OH-terminated α-cristobalite SiO2(101) bearing 4.9 single Si–OH groups per square nanometer, surface O atom (bonded to Si, and to Mo of the adsorbate; 0.1 Å above the adsorbate-free surface's top heavy atom) beside the adsorbed product of the step O-H* + MoOCl4 → O-MoOCl3* + HCl, surface coverage 0.61 nm⁻² by r2SCAN+rVV10 (remark: the product may have lower forms) → d(O–Si) 1.66 Å, distance from surface O to the bonded Mo atom of the adsorbate 1.84 Å